Q: What does PBEsol give for lithium scandium sulfide (LiScS2) [R-3m]?
A: The PBEsol temperature derivative of pressure at constant volume and 300 K is 3.34 MPa/K.